formula & space group & functional & shortest Co–Si distance [Å] & shortest Y–Si distance [Å] \\
\hline
Co$_2$Si$_4$Y & No. 62 & DFT (r2SCAN) & 2.29 & 2.77 \\